DFT results

dissociation of adsorbed C$_{2}$H$_{5}$ into adsorbed C$_{2}$H$_{4}$ and H on Mo(321) | r2SCAN+rVV10//rev-vdW-DF2 (remark: the same calculation in rev-vdW-DF2 missed its lab check) | activation barrier from the adsorbed reactant: 0.19 eV
dissociation of adsorbed CHC into adsorbed C2 and H on Ru(10$\bar{1}$5) | rev-vdW-DF2 (remark: this method missed its lab check) | activation barrier from the adsorbed reactant: 0.74 eV